Computed values

1. Hf2ZrTiO8 (Imm2): MACE-MPA-0 (machine-learned potential) Hf3TiO8–Zr3TiO8 mixing energy (Immm endmembers as reference) 1.950 meV/atom